Q: What does PBE0-D3(BJ)//ωB97X-D3(BJ) give for the gas-phase ion-pair dissociation e⁻ + ReOF$_3$ → ReOF$_2$⁺ + F⁻ + e⁻ (remark: not checked against measurements; a ground state's spin is unsure)?
A: The E$_{th}$ (thermochemical, 0 K) is 10.41 eV.

Task: estimate the B2GP-PLYP-D3(BJ)//ωB97X-D3(BJ) result for the gas-phase dissociative ionization e⁻ + Sn(tBu) → Sn + tBu⁺ + 2 e⁻ (remark: not checked against measurements; an atom's spin-orbit lowering may be too small).
Answer: E$_{th}$ (thermochemical, 0 K) 8.53 eV

Q: What does ωB97M-V//ωB97X-D3(BJ) give for the gas-phase dissociative ionization e⁻ + In(allyl)Me2 → InMe2⁺ + allyl + 2 e⁻ (remark: not checked against measurements)?
A: The E$_{th}$ (thermochemical, 0 K) is 7.91 eV.

Task: estimate the PBE0-D3(BJ)//ωB97X-D3(BJ) result for the gas-phase dipolar dissociation SiH$_2$(OSiH$_3$) + e⁻ → SiH$_2$⁻ + SiH$_3$O⁺ (rearranged) + e⁻ (remark: not checked against measurements).
Answer: E$_{th}$ (thermochemical, 0 K) 9.54 eV

Q: What does B2GP-PLYP-D3(BJ)//ωB97X-D3(BJ) give for the gas-phase dissociative ionization e⁻ + SiMe(OMe)3 → Si(OMe)3 + CH3⁺ + 2 e⁻ (remark: not checked against measurements)?
A: The E$_{th}$ (thermochemical, 0 K) is 13.83 eV.

Task: estimate the ωB97M-V//ωB97X-D3(BJ) result for dissociative electron ionisation of isolated PH$_2$(NCO) (products: PH$_2$, NCO⁺, 2 e⁻) (remark: not checked against measurements).
Answer: E$_{th}$ (thermochemical, 0 K) 15.26 eV

Q: What does r²SCAN-D4//ωB97X-D3(BJ) give for the gas-phase dissociative ionization e⁻ + ZnCl(OiPr) → ZnCl⁺ + OiPr + 2 e⁻ (remark: not checked against measurements)?
A: The E$_{th}$ (thermochemical, 0 K) is 12.57 eV.

Q: What does r²SCAN-D4//ωB97X-D3(BJ) give for the electron-attachment-induced fragmentation of vapor-phase ZrH$_3$Cl into ZrH$_3$⁻ and neutral Cl (remark: not checked against measurements; a ground state's spin is unsure)?
A: The E$_{th}$ (thermochemical, 0 K) is 4.47 eV.

Q: What does r²SCAN-D4//ωB97X-D3(BJ) give for dissociative electron ionisation of isolated RuH$_2$(PF$_3$)$_4$ (products: RuH$_2$(PF$_3$)$_3$, PF$_3$⁺, 2 e⁻) (remark: not checked against measurements)?
A: The E$_{th}$ (thermochemical, 0 K) is 13.01 eV.

Task: estimate the PBE0-D3(BJ)//ωB97X-D3(BJ) result for the gas-phase ion-pair formation e⁻ + Htfac → CH3C(O)CHC(CF2)OH⁺ + F⁻ + e⁻ (parent molecule: trifluoroacetylacetone (enol)) (remark: not checked against measurements).
Answer: E$_{th}$ (thermochemical, 0 K) 9.54 eV

Q: What does CCSD(T)//ωB97X-D3(BJ) give for the gas-phase dissociative electron attachment e⁻ + MoCp(OH) → Mo(OH) + Cp⁻ (remark: not checked against measurements; some of this molecule's thresholds have a large triples correction)?
A: The E$_{th}$ (thermochemical, 0 K) is 2.44 eV.

Q: What does B2GP-PLYP-D3(BJ)//ωB97X-D3(BJ) give for the electron-attachment-induced fragmentation of vapor-phase ClOF into ClO⁻ and neutral F (remark: not checked against measurements)?
A: The E$_{th}$ (thermochemical, 0 K) is -0.73 eV.

Q: What does B2GP-PLYP-D3(BJ)//ωB97X-D3(BJ) give for the ZrBr2 + O⁺ + 2e⁻ channel in the electron ionization of gas-phase ZrOBr2 (remark: not checked against measurements)?
A: The E$_{th}$ (thermochemical, 0 K) is 21.36 eV.

Q: What does ωB97M-V//ωB97X-D3(BJ) give for the gas-phase electron–IrF$_2$Cl$_2$ collision process yielding the IrFCl$_2$⁺ fragment ion, a neutral F atom and 2 free electrons (remark: not checked against measurements; a ground state's spin is unsure)?
A: The E$_{th}$ (thermochemical, 0 K) is 13.19 eV.

Task: estimate the CCSD(T)//ωB97X-D3(BJ) result for the gas-phase dissociative ionization e⁻ + CoCp → Co⁺ + Cp + 2 e⁻ (remark: not checked against measurements; a large triples correction).
Answer: E$_{th}$ (thermochemical, 0 K) 10.88 eV

Q: What does PBE0-D3(BJ)//ωB97X-D3(BJ) give for the gas-phase dissociative ionization e⁻ + SiEtF2 → SiEtF⁺ + F + 2 e⁻ (remark: not checked against measurements)?
A: The E$_{th}$ (thermochemical, 0 K) is 13.58 eV.

Q: What does ωB97M-V//ωB97X-D3(BJ) give for the gas-phase ion-pair dissociation e⁻ + WF$_2$Cl$_4$ → WFCl$_4$⁺ + F⁻ + e⁻ (remark: not checked against measurements)?
A: The E$_{th}$ (thermochemical, 0 K) is 9.25 eV.

Task: estimate the PBE0-D3(BJ)//ωB97X-D3(BJ) result for the gas-phase dissociative electron attachment e⁻ + Ta(NtBu)(NEtMe)3 → Ta(NEtMe)3 + NtBu⁻ (remark: not checked against measurements).
Answer: E$_{th}$ (thermochemical, 0 K) 5.99 eV

Q: What does CCSD(T)//ωB97X-D3(BJ) give for the gas-phase dissociative ionization e⁻ + MgH(NMe2) → Mg(NMe2) + H⁺ + 2 e⁻ (remark: not checked against measurements)?
A: The E$_{th}$ (thermochemical, 0 K) is 16.57 eV.

Task: estimate the r²SCAN-D4//ωB97X-D3(BJ) result for the gas-phase ion-pair dissociation e⁻ + WFCl$_2$ → WCl$_2$⁺ + F⁻ + e⁻ (remark: not checked against measurements).
Answer: E$_{th}$ (thermochemical, 0 K) 10.44 eV

Task: estimate the PBE0-D3(BJ)//ωB97X-D3(BJ) result for the gas-phase DEA reaction Ta(O)H$_2$ + e⁻ → TaH$_2$ + O⁻ (remark: not checked against measurements; a ground state's spin is unsure).
Answer: E$_{th}$ (thermochemical, 0 K) 6.93 eV

Q: What does r²SCAN-D4//ωB97X-D3(BJ) give for the appearance of Cl⁺ from gaseous HfCl$_2$I under electron impact (co-products: HfClI + 2 e⁻) (remark: not checked against measurements)?
A: The E$_{th}$ (thermochemical, 0 K) is 18.45 eV.

Q: What does B2GP-PLYP-D3(BJ)//ωB97X-D3(BJ) give for the gas-phase dissociative electron attachment e⁻ + SnH2(OMe)2 → SnH(OMe)2 + H⁻ (remark: not checked against measurements)?
A: The E$_{th}$ (thermochemical, 0 K) is 2.48 eV.

Q: What does ωB97M-V//ωB97X-D3(BJ) give for the electron-attachment-induced fragmentation of vapor-phase WH$_2$Cl into WH$_2$⁻ and neutral Cl (remark: not checked against measurements)?
A: The E$_{th}$ (thermochemical, 0 K) is 3.78 eV.

Q: What does r²SCAN-D4//ωB97X-D3(BJ) give for the gas-phase DEA reaction SnHF + e⁻ → SnH + F⁻ (remark: not checked against measurements)?
A: The E$_{th}$ (thermochemical, 0 K) is 1.66 eV.

Q: What does PBE0-D3(BJ)//ωB97X-D3(BJ) give for the gas-phase ion-pair formation e⁻ + GeMe(NMe2) → GeMe⁺ + NMe2⁻ + e⁻ (remark: not checked against measurements)?
A: The E$_{th}$ (thermochemical, 0 K) is 9.80 eV.

Task: estimate the PBE0-D3(BJ)//ωB97X-D3(BJ) result for the gas-phase electron-impact dissociative ionization e + ReO(OH) → ReO⁺ + OH + 2e (remark: not checked against measurements; a ground state's spin is unsure).
Answer: E$_{th}$ (thermochemical, 0 K) 13.34 eV

Task: estimate the PBE0-D3(BJ)//ωB97X-D3(BJ) result for the gas-phase negative-ion formation process OH + e⁻ → H⁻ + O (remark: not checked against measurements).
Answer: E$_{th}$ (thermochemical, 0 K) 3.73 eV

Task: estimate the PBE0-D3(BJ)//ωB97X-D3(BJ) result for the gas-phase dissociative electron attachment e⁻ + CH2CN → CN⁻ + CH2 (parent molecule: cyanomethyl radical) (remark: not checked against measurements).
Answer: E$_{th}$ (thermochemical, 0 K) 2.24 eV

Task: estimate the ωB97M-V//ωB97X-D3(BJ) result for the electron-attachment-induced fragmentation of vapor-phase CH$_2$FCN into CH$_2$CN⁻ and neutral F (parent molecule: fluoroacetonitrile) (remark: not checked against measurements).
Answer: E$_{th}$ (thermochemical, 0 K) 2.66 eV

Q: What does ωB97M-V//ωB97X-D3(BJ) give for the gas-phase dissociative electron attachment e⁻ + Si(CH2SiMe3)F3 → Si(CH2SiMe3)F2⁻ + F (remark: not checked against measurements)?
A: The E$_{th}$ (thermochemical, 0 K) is 5.23 eV.

Task: estimate the r²SCAN-D4//ωB97X-D3(BJ) result for the electron-attachment-induced fragmentation of vapor-phase CF$_3$CF$_2$CHF$_2$ into CHF$_2$CFCF$_3$⁻ and neutral F (parent molecule: 1,1,1,2,2,3,3-heptafluoropropane) (remark: not checked against measurements).
Answer: E$_{th}$ (thermochemical, 0 K) 2.65 eV